Computed values

La2CuRhO6 [P2_1/m] | HSE06 | largest sphere-integrated Cu moment magnitude: 0.94 μB | largest sphere-integrated Rh moment magnitude: 0.52 μB | largest sphere-integrated O moment magnitude: 0.15 μB
Ni2Mn3V(PO4)6 [P1] | HSE06 | largest sphere-integrated Mn moment magnitude: 3.30 μB | largest sphere-integrated Ni moment magnitude: 1.75 μB | largest sphere-integrated V moment magnitude: 0.79 μB
Cs2SrVI6 [Fm-3m] | HSE06 | largest sphere-integrated V moment magnitude: 2.69 μB
K3Mg2CoF9 [P-3m1] | HSE06 | largest sphere-integrated Co moment magnitude: 2.66 μB
Ba3Ce2O5Cl2 [I4/mmm] | HSE06 | largest sphere-integrated Ce moment magnitude: 0.90 μB
Rb2MoI5Br [Fmm2] | HSE06 | largest sphere-integrated Mo moment magnitude: 1.69 μB
CuAl2Se3S [P1] | HSE06 | largest sphere-integrated Cu moment magnitude: 0.40 μB | largest sphere-integrated Se moment magnitude: 0.14 μB
RbWCl6 [C2/c] | HSE06 | largest sphere-integrated W moment magnitude: 0.60 μB